DFT results

We ran RPBE//rev-vdW-DF2 on Ru(CH2CHCHCH2)(PhEt) adsorbed on Ru(0001) precovered with 1.3 PhEt per nm² (1.59 nm² cell, PhEt: ethylbenzene) (remark: the same calculation in rev-vdW-DF2 missed its lab check on clean surfaces) and found that its adsorption energy E_ads (negative = bound) is 0.71 eV and its ΔΔE_ads vs. clean surface (positive = weaker binding) is 1.12 eV.
When HCl on clean Pt(111) (coverage 0.94 per nm², intact) is calculated with vdW-DF2 (remark: the same calculation in r2SCAN+rVV10 missed its lab check; at best metastable, as a reacted form is lower in r2SCAN+rVV10), the adsorption energy (negative if bound) is -0.20 eV.
When SiH(NMe2)3 adsorbed on fluorinated monoclinic HfO2(-111), with 18.3 F per nm² (coverage 0.76 per nm², intact) is calculated with HSE06-D3//r2SCAN+rVV10 (remark: not checked against measurements; the surface is metastable, as it has a lower form; a bond of the surface opens), the adsorption energy (negative if bound) is -1.87 eV.
When Zn(C2H5)(acac)* on Ir(111) (acac: acetylacetonate) is calculated with r2SCAN+rVV10//rev-vdW-DF2 (remark: the same calculation in rev-vdW-DF2 missed its lab check), the adsorption energy E_ads (negative = bound) is -3.30 eV and the formation energy (reference phases: Zn(s), CH4(g), H2O(g), H2(g)) is 4.58 eV.